First-principles data

With r2SCAN+rVV10, we obtain for Os (0001)/rock salt-type TaN (001) a contact angle θ of 79 degrees and an interlayer distance at the interface of 2.26 Å.
Calculations on Au (111)/N-terminated Ta2N (−12−11) with r2SCAN+rVV10 yield a contact angle θ of 11 degrees and an interlayer distance at the interface of 1.73 Å.